| formula | space group | system | theory | remark | result |
|---|---|---|---|---|---|
| Hf2Si3 | #115 | - | r²SCAN | - | E_f -0.38 eV/atom |
| Ca10LaPd10F63 | #143 | - | GGA-PBEsol | - | calculated density 3.70 g/cm^3; energy above the lowest-energy combination of other phases 17 meV per atom |
| β-TaON | P21/c | - | r²SCAN | - | magnetization M 0.00 μB per atom |
| GdCuHg10Se4S8 | P1 | (011) surface | r²SCAN | - | surface formation energy 0.28 J m-2 |
| NbPtAl | Imma | (211) surface | r²SCAN | - | surface formation energy 2.28 J m-2 |
| Ra2Zr6N9 | #147 | - | r²SCAN | - | calculated density 4.85 g/cm^3; crystal binding energy relative to isolated atoms 6.32 eV/atom; total density of states (TDOS) at EF 0.08 per eV per atom |
| lanthanum yttrium oxide (LaYO3) | #73 | (111) face | r²SCAN | - | surface formation energy 0.84 J m-2 |
| CsCuHfSe3(100) | #62 | - | the study of adsorption in HSE06 (starting from r2SCAN+rVV10's structures) | - | CO adsorption energy (HSE06) -0.11 eV |
| In2W3O12 | P213 | - | HSE | - | calculated direct band gap 6.17 eV |
| Cd2SiSeF6(112) | #122 | - | r²SCAN | - | surface formation energy 0.41 J m-2 |
| K3PdH3(101) | #136 | - | r²SCAN | may be polar | surface formation energy 0.33 J m-2 |
| CsGaSb4 | #62 | - | r²SCAN | - | shear modulus μ 16 GPa; Young's modulus (Y) 39 GPa |
| olivine LiMgAsO4 | - | - | r2SCAN+U | - | magnetization M 0.00 μB per atom |
| HfZn | #166 | - | r²SCAN | - | V/N 17.6 Å3/atom |
| Co2Ni3Pt9 | #10 | - | r²SCAN | - | calculated density 17.41 g/cm^3; energy above the lowest-energy combination of other phases 30 meV per atom; crystal binding energy relative to isolated atoms 5.43 eV/atom; total density of states (TDOS) at EF 0.75 per eV per atom |
| Fe2Si4O11 | #2 | - | r2SCAN+U+rVV10 | - | magnetization M 0.00 μB per atom |